DFT results

## Ag1 Bi1 Ni3 Sn2 (No. 8), (010) face, 10.4 Å thick layer
HSE results
electronic DOS in a window of about ±0.2 eV centered on the Fermi energy: 0.427 states/eV per atom

## Ti4AlC2S (P-6m2), (11-20) surface, 6.2 Å film
r²SCAN results
electronic DOS in a window of about ±0.2 eV centered on the Fermi energy: 0.514 states/eV per atom

## Co6 Cu1 (No. 12)
r²SCAN results
electronic DOS in a window of about ±0.2 eV centered on the Fermi energy: 0.670 states/eV per atom
spin polarization near the Fermi level: -60.41 %
isotropic shear modulus μ (Hill approximation): 94.05 GPa
Hill-averaged Young's modulus: 244.8 GPa
maximum atom-resolved spin moment: 1.926 μ_B
Voigt-Reuss-Hill Poisson ratio ν_VRH: 0.301

## Ag8In (I4/mmm), (001) surface, 8.3 Å film
GGA-PBEsol results
electronic DOS in a window of about ±0.2 eV centered on the Fermi energy: 0.373 states/eV per atom